Task: estimate the r2SCAN+rVV10 shifted to the HSE06 gap result for C15H19NO4 (P-1).
Answer: refractive index at long wavelengths 1.72, electronic permittivity 2.95, refractive index at 589 nm 1.75, birefringence at long wavelengths 0.251, birefringence at 589 nm 0.289 and Abbe number 27

Q: What does r2SCAN shifted to the HSE06 gap give for MgTlIO₆ (No. 149)?
A: The refractive index at long wavelengths is 2.08, the electronic permittivity is 4.32, the refractive index at 589 nm is 2.20, the birefringence at long wavelengths is 0.009, the birefringence at 589 nm is 0.081 and the onset of direct absorption at 1 per μm is 2.30 eV.

Task: estimate the r2SCAN+U shifted to the HSE06 gap result for FeBa₂SbO₆ (No. 225).
Answer: refractive index at long wavelengths 2.11, electronic permittivity 4.46, refractive index at 589 nm 2.19, Abbe number 18, onset of direct absorption at 1 per μm 3.59 eV and calculated onset above band gap 0.24 eV

Q: What does r2SCAN+rVV10 shifted to the HSE06 gap give for SnRbCsSe₂S (No. 12)?
A: The refractive index at long wavelengths is 2.04, the electronic permittivity is 4.17, the refractive index at 589 nm is 2.15, the birefringence at long wavelengths is 0.179, the birefringence at 589 nm is 0.222 and the Abbe number is 13.

Task: estimate the r2SCAN shifted to the HSE06 gap result for BiAlCo₂Nb₂ (No. 122).
Answer: refractive index at long wavelengths 4.66, electronic permittivity 21.7, refractive index at 589 nm 6.95, birefringence at long wavelengths 0.014, birefringence at 589 nm 0.033 and onset of direct absorption at 1 per μm 1.51 eV

Q: What does r2SCAN+U shifted to the HSE06 gap give for MnSnO3 (Pnma)?
A: The refractive index at long wavelengths is 2.01, the electronic permittivity is 4.05, the refractive index at 589 nm is 2.06, the birefringence at long wavelengths is 0.010, the birefringence at 589 nm is 0.008 and the onset of direct absorption at 1 per μm is 3.10 eV.

Task: estimate the r2SCAN+U shifted to the HSE06 gap result for NbTiF₆ (No. 139).
Answer: refractive index at long wavelengths 1.92, electronic permittivity 3.67, refractive index at 589 nm 3.66, onset of direct absorption at 1 per μm 2.14 eV, calculated onset above band gap 0.08 eV and onset of direct absorption at 10 per μm 2.16 eV

Q: What does r2SCAN shifted to the HSE06 gap give for Ni₂ScYSb₂ (No. 6)?
A: The refractive index at long wavelengths is 4.12, the electronic permittivity is 17.0, the refractive index at 589 nm is 4.35, the birefringence at long wavelengths is 0.021, the birefringence at 589 nm is 0.034 and the onset of direct absorption at 1 per μm is 1.29 eV.

Q: What does r2SCAN shifted to the HSE06 gap give for NpBa₂O₃N (No. 71)?
A: The refractive index at long wavelengths is 2.13, the electronic permittivity is 4.52, the refractive index at 589 nm is 2.19, the birefringence at long wavelengths is 0.274, the birefringence at 589 nm is 0.308 and the Abbe number is 23.

Task: estimate the r2SCAN shifted to the HSE06 gap result for NbBa₂O₃N (No. 63).
Answer: refractive index at long wavelengths 2.39, electronic permittivity 5.71, refractive index at 589 nm 2.40, birefringence at long wavelengths 0.351, birefringence at 589 nm 0.216 and onset of direct absorption at 1 per μm 1.51 eV

Task: estimate the r2SCAN+rVV10 shifted to the HSE06 gap result for TlNaK₂Cl₆ (No. 14).
Answer: refractive index at long wavelengths 1.75, electronic permittivity 3.08, refractive index at 589 nm 1.80, birefringence at long wavelengths 0.003, birefringence at 589 nm 0.003 and Abbe number 20

Task: estimate the r2SCAN+rVV10 shifted to the HSE06 gap result for BaAcGaS4 (P21/m).
Answer: refractive index at long wavelengths 2.28, electronic permittivity 5.21, refractive index at 589 nm 2.37, birefringence at long wavelengths 0.063, birefringence at 589 nm 0.065 and Abbe number 19

Task: estimate the r2SCAN+rVV10 shifted to the HSE06 gap result for C₂₀H₂₂CuO₄ (No. 2).
Answer: refractive index at long wavelengths 1.83, electronic permittivity 3.35, refractive index at 589 nm 1.92, birefringence at long wavelengths 0.559, birefringence at 589 nm 0.690 and Abbe number 11

Q: What does r2SCAN+rVV10 shifted to the HSE06 gap give for Fr2CdBr2Cl2 (I4/mmm)?
A: The refractive index at long wavelengths is 1.78, the electronic permittivity is 3.15, the refractive index at 589 nm is 1.81, the birefringence at long wavelengths is 0.032, the birefringence at 589 nm is 0.038 and the Abbe number is 32.

Task: estimate the r2SCAN shifted to the HSE06 gap result for PtZn₃Nd₄Ba₄O₁₅ (No. 186).
Answer: refractive index at long wavelengths 2.05, electronic permittivity 4.19, refractive index at 589 nm 2.09, birefringence at long wavelengths 0.018, birefringence at 589 nm 0.020 and Abbe number 31

Q: What does r2SCAN shifted to the HSE06 gap give for Y₃Si₅ON₉ (No. 57)?
A: The refractive index at long wavelengths is 2.10, the electronic permittivity is 4.39, the refractive index at 589 nm is 2.14, the birefringence at long wavelengths is 0.027, the birefringence at 589 nm is 0.033 and the Abbe number is 35.